First-principles data

| formula | symmetry | functional | remark | ω_max(Γ) [cm⁻¹] |
|---|---|---|---|---|
| ZrCu2P2 | P-3m1 | r²SCAN | without LO-TO splitting | 351 |
| Cs2RbCdH5 | I4/mcm | r²SCAN | has imaginary modes; without LO-TO splitting | 1410 |